Simulation summary

r²SCAN gives TiSn<sub>3</sub>C<sub>4</sub> (space group R3m) a heat of formation of 0.46 eV/atom.

r²SCAN predicts that ordered ScSi<sub>0.5</sub>Ge<sub>0.5</sub> (space group Amm2) (applied [010]–[001] shear of +2.25%) (remark: without LO-TO splitting) has a highest optical phonon frequency at Γ of 333 cm⁻¹.

optB88-vdW predicts that MnCo (space group Pmmn) (lattice fixed to that of MnIr) has a magnetic moment per atom of 0.33 μB per atom.

PET-OMAD-S (machine-learned potential) predicts that Nb<sub>3</sub>TiCN<sub>3</sub> (space group P4mm) has a lowest zone-center optical phonon frequency (negative if imaginary) of 110.6 cm⁻¹.